When gaseous RhCl3⁻ (quartet, anion of: rhodium trichloride) is calculated with r2SCAN-D4//ωB97X-D3(BJ) (remark: a ground state's spin is unsure), the doublet–quartet electronic energy gap (E_D − E_Q) is 0.09 eV.

When an unsupported (-201) thin film of β-phase (C2/m) Ga2O3 with a thickness of 6 cation layers (indexed on a 12.2 × 3.0 × 5.8 Å cell, 2×1 cell, with 1 NH3 taken up on each face per 45 Å² cell) is calculated with r2SCAN+rVV10 (remark: not checked against measurements), the surface energy γ (mean of both faces, relative to the crystal and free NH3 at 0 K) is 0.81 J m-2, the energy relative to the bulk β (C2/m) phase and free NH3 at 0 K is 188.2 meV per cation and the ΔE_ads per NH3 vs. the bare slab (exothermic if negative) is -1.355 eV.

We ran ωB97M-V/SMD//B3LYP-D4 on hydrolysis of the In–N bond in the InN cluster model In(OH)2(H2O)-NH2 by H2O in aqueous solution (3 further explicit waters, in pure water, hydrolysis) (remark: this method missed its lab check; the metal has fewer neighbors than in many solids, so may react far more easily than its film; the metal may hold too few waters; ωB97M-V's barriers on metals are below measured ones) and found that its ΔG‡ at 25 °C (maximum rise in G from the reactants or any prior minimum) is 41.7 kJ mol⁻¹ and its base-10 logarithm of the per-bond Eyring rate (s⁻¹) in neat water at 25 °C is 5.5.

When the aqueous reaction HCl + Ti(NH2)3(NHTi(NH2)3) → TiCl(NH2)3 + Ti(NH2)4 (undissociated molecules at 1 mol/L in pure water, no explicit solvent) is calculated with r2SCAN-D4/SMD//B3LYP-D4 (remark: checked against only a few measurements), the reaction free energy at 25 °C is -90.9 kJ mol⁻¹.

We ran a collision-limit estimate on r2SCAN-D4//PBE0-D3(BJ) on the gas-phase reaction MoCpEt(CO)3 → MoEt(CO)3 + Cp (remark: not checked against measurements) and found that its log10 of an upper bound on the high-pressure rate constant in s⁻¹ at 200 °C is -17.3, its log10 of an upper bound on the high-pressure rate constant in s⁻¹ at 300 °C is -10.6 and its log10 of an upper bound on the high-pressure rate constant in s⁻¹ at 400 °C is -5.9.

Measurements on AlN (P63mc) find a defect level above the valence band of 0.51 eV (for Mg, acceptor, approximate value, optical and electrical measurements). We ran r²SCAN on Mg incorporated on the Al sublattice in wurtzite AlN in P6_3mc, hexagonal (in its lowest form at each charge) (remark: not checked against measurements) and found that its charge-state transition level (0/-1) referenced to the VBM is 0.33 eV, its ∂(ε(0/-1) − E_VBM)/∂P is 1 meV/GPa and its ∂(E_CBM − ε(0/-1))/∂P is 41 meV/GPa.

When the etch step *Hf + *OH + HF(g) + NH3(g) → *Hf-F + H2O(g) + NH3(g) (HF turning OH into H2O, with NH3 as the proton's relay) on hydroxylated monoclinic HfO2(-111), with 2.3 terminal OH and 2.3 bridging OH per nm² (1.31 nm² cell) is calculated with HSE06-D3(BJ)//r2SCAN+rVV10 (remark: not checked against measurements; no saddle was found; the barrier from the intact adsorbed state is unknown), the overall energy barrier, desorption included (largest energy rise from any state to any later state) is 1.87 eV.

When an O atom (neighbours Ga at 1.80 Å (which has 4 O), Zn at 1.87 Å (4 O), In at 2.20 Å (6 O); 3.53 Å from the defect) at an O vacancy (charge 0; the missing O was bonded to 1 Ga and 2 Zn; nearest metals Zn at 1.8 Å, Zn at 2.4 Å, Ga at 3.5 Å, Zn at 3.6 Å and Zn at 3.6 Å) in amorphous InGaZnO4 (1 eV broadening, energy scale calibrated to ZnO's measured peak) is calculated with LAK with a full core hole on r2SCAN geometries (remark: not checked against measurements; a learned potential made the glass; it may ionize in a larger cell; includes a lasting rearrangement of the glass), the O K-edge absorption cross section at the 1st of 2 peaks is 0.92 Mb and the O K-edge XAS peak cross-section (peak 2 of 2) is 0.84 Mb.

When 1 ML H(fcc)/Co(0001) is calculated with PBEsol ΔSCF on r2SCAN+rVV10 geometries (remark: its calibration, in a metal, may not carry over), the bulk Co 2p3/2 binding energy (interior line, referenced to the Fermi level, calibrated to one measured line) is 778.35 eV.

When the reaction [C5H7O2]* + WCl5 → Cl* + [C5H7O2]WCl4 at a full inhibitor layer of acetylacetone (enol) (bound by Hacac + NH2* → C5H7O2* + NH3; 3.4 per nm²) on a-Si3N4 with 4.3 NH2/nm² and 4.3 NH/nm² (1.16 nm² cell, gas at 10 Pa) is calculated with transition-state theory on rev-vdW-DF2//r2SCAN+rVV10 (remark: not checked against measurements; a higher saddle may lie on the way; from a constrained structure, not a true saddle; its edge-sharing tetrahedra may be unusually reactive; one patch of a glass that a learned potential made; the slab has a lower form; with estimated vibrations), the base-10 logarithm of the per-site net rate in s⁻¹ at 250 °C, assuming no competing reactions is -27.0, the base-10 logarithm of the per-site net rate in s⁻¹ at 400 °C, assuming no competing reactions is -21.1 and the base-10 logarithm of the per-site net rate in s⁻¹ at 550 °C, assuming no competing reactions is -17.6.

When the reaction Zr* + 4 F* + NH3(g) → ZrF4(NH3)(g) at the added Zr atom (originally bonded to 6 F) on β-ZrF4(100) + 1 ZrF4 unit (1.54 nm² cell) is calculated with r2SCAN+rVV10 (remark: not checked against measurements), the overall reaction energy, normalised to the number of atoms removed is 0.98 eV.

We ran PBEsol on HSE06 geometries on Mg on Si's site in 4H-SiC in P63mc (4H polytype, charge +1, spin 3/2, on the quasi-cubic site of Si, about C3v symmetry, nucleus: Mg with 4 C at 2.11 to 2.16 Å, part of the defect, 2.11 Å from the atom with the most spin) and found that its magnesium-25 quadrupole coupling constant eQV_zz/h is 2.48 MHz and its local spin population from Voronoi analysis is 0.118 electrons.

When an O atom (neighbours In at 2.05 Å (which has 4 O), In at 2.25 Å (6 O), In at 2.27 Å (6 O), Zn at 2.28 Å (4 O); 1.96 Å from the defect) at an O vacancy (charge +2; the missing O was bonded to 1 In and 3 Zn; nearest metals Zn at 1.9 Å, Zn at 2.1 Å, In at 2.2 Å, Zn at 2.5 Å and Zn at 3.6 Å) in amorphous multicomponent oxide with In, Ga and Zn cations in a mole ratio of 1:1:4 is calculated with LAK with a full core hole on r2SCAN geometries (remark: such values missed their lab check; a learned potential made the glass), the change in oxygen K-edge X-ray absorption onset energy from that of the same atom without the defect is -0.97 eV and the O K-edge absorption centroid shift relative to the same atom without the defect is -0.83 eV.

When Nb on Si's site in alpha-quartz SiO2 in P3221 (net spin 2 μB at charge -1 and 1 μB at charge -2) is calculated with HISS (remark: one vibration describes it poorly; from an extrapolated curve; such values missed their lab check), the Huang–Rhys factor in charge state -2, starting from the geometry of charge state -1 is 75.

We ran PBEsol (partly with r2SCAN force constants) + T-matrix and Boltzmann transport on As incorporated on the N sublattice in wurtzite GaN (neutral, 1e20 defects/cm³) (remark: the same calculation in r2SCAN missed its lab check) and found that its average phonon-defect relaxation rate 1/τ at 1 THz, force-constant change only is 0.041 ns⁻¹, its average phonon-defect relaxation rate 1/τ at 1.5 THz, force-constant change only is 0.23 ns⁻¹, its average phonon-defect relaxation rate 1/τ at 2 THz, force-constant change only is 0.92 ns⁻¹, its average phonon-defect relaxation rate 1/τ at 3 THz, force-constant change only is 11 ns⁻¹, its average phonon-defect relaxation rate 1/τ at 4 THz, force-constant change only is 80 ns⁻¹ and its average phonon-defect relaxation rate 1/τ at 6 THz, force-constant change only is 48 ns⁻¹.

We ran r2SCAN+rVV10 on tetragonal-phase Hf0.5Zr0.5O2 with space group P42/nmc (clamped to the polar phase's (001) plane at 0% biaxial strain, in its own lowest orientation, one quasi-random Hf16Zr16O64 cell) and found that its effective number of nearest neighbors of Hf is 6.4, its average length of bonds to Hf is 2.133 Å, its effective number of nearest neighbors of Zr is 6.5, its average length of bonds to Zr is 2.147 Å, its effective number of nearest neighbors of O is 3.2 and its average length of bonds to O is 2.140 Å.